## Ba2HfPbO6 [Cmmm], on the lattice of Sr2HfPbO6
PBEsol results
CBM effective mass: 0.23 m_e

## RbAlSiO4 [P63]
PBE results
CBM effective mass: 0.46 m_e

## TlNaI2 [P4/mmm]
r2SCAN+rVV10 results
CBM effective mass: 0.44 m_e

## ordered MoS1.75Se0.25 [Cm]
r2SCAN+rVV10 results
remark: doubtful
CBM effective mass: 0.56 m_e

## SnSSe [P3m1], under biaxial strain of +1.6% in the (0001) plane, other dimensions fixed
PBE+D3(BJ) results
CBM effective mass: 0.33 m_e

## ordered SnS0.5Se1.5 [P2/m], under biaxial strain of +3.6% in the (001) plane, other dimensions fixed
optB88-vdW results
remark: doubtful: the gap is so narrow that the bands may be inverted
CBM effective mass: 0.07 m_e

## Ag3PS4 [Pmn21]
PBEsol results
CBM effective mass: 0.19 m_e

## TlCl [F-43m]
PBEsol results
CBM effective mass: 0.69 m_e
lab value: TlCl (Pm-3m): electron mass 0.56 m_e (polaron mass, low temperature, cyclotron resonance)

## VTaO5 [Pm], at 20 gigapascals
PBE results
remark: doubtful
CBM effective mass: 0.88 m_e

## H2ZnSO5 [P-1]
r2SCAN results
CBM effective mass: 0.49 m_e

## alpha-Si3N4
AM05 results
CBM effective mass: 0.69 m_e
lab value: Si3N4 (amorphous): electron mass 0.5 m_e (film, approximate value)

## Al3AsSb2 [P3m1], -2% biaxial strain in the (10-10) plane
PBEsol results
CBM effective mass: 0.11 m_e

## ScBiO3 [I4/mcm]
mBJ results
CBM effective mass: 0.37 m_e

## Y2O3 [P21/m], under biaxial strain of +1.5% in the (010) plane, other dimensions fixed
r2SCAN results
CBM effective mass: 1.02 m_e

## Lu3InN4 [I4/mmm]
PBE results
CBM effective mass: 0.23 m_e

## CrOI, nanosheet
PBE results
remark: not the ground state; doubtful: the gap is so narrow that the bands may be inverted
CBM effective mass: 0.75 m_e

## ZrSi2N4 [Pm], uniaxial [010] strain of -3.6%
r2SCAN results
remark: doubtful: the k-points may have missed a band edge, or a crossing of bands
CBM effective mass: 1.07 m_e

## WMoSe4 [P-6m2], -0.8% biaxial strain in the (0001) plane
PBE+D3(BJ) results
CBM effective mass: 0.47 m_e

## ordered Zr0.25Ti0.75O2 [P2/m]
PBE results
remark: doubtful
CBM effective mass: 0.89 m_e

## In4TeSeS2 [P3m1]
PBE+D3(BJ) results
remark: doubtful: the gap is so narrow that the bands may be inverted
CBM effective mass: 0.07 m_e

## B2 RbCl, +0.5% biaxial strain parallel to (110)
PBE results
CBM effective mass: 0.37 m_e
lab value: unstrained RbCl (Fm-3m): electron mass 1.03 m_e (polaron mass, cyclotron resonance)

## HfSn3O8 [P2/m], +2.4% biaxial strain in the (001) plane, other dimensions held
PBEsol results
CBM effective mass: 0.22 m_e

## SnCsClI2 [Pmmm], uniaxial [010] strain of -1.5%
revPBE results
CBM effective mass: 0.80 m_e

## Mg3Cd2O5 [I4/mmm], +2.4% biaxial strain in the (100) plane
LAK results
CBM effective mass: 0.26 m_e

## Cs2HgS [Fm-3m]
vdW-DF-C09 results
CBM effective mass: 0.29 m_e

## Hg3Cu6As4S12 [R3], uniaxial [0001] strain of +1.5%
r2SCAN results
CBM effective mass: 0.12 m_e

## TaScYKO6 [P4mm]
PBE+D3(BJ) results
remark: doubtful
CBM effective mass: 0.43 m_e

## PbCdO2, nanosheet, biaxially strained in plane by +2%
PBE+D3 results
CBM effective mass: 0.74 m_e

## ordered In0.25Sc0.75N [Pmm2]
PBE results
remark: doubtful
CBM effective mass: 0.39 m_e

## ordered Ge0.5Si2.5N4 [Pm]
PBE results
CBM effective mass: 0.46 m_e

## AlYLu2O6 [I4/m]
PBE results
CBM effective mass: 0.37 m_e

## GaBN2 [P3m1]
rev-vdW-DF2 results
CBM effective mass: 0.37 m_e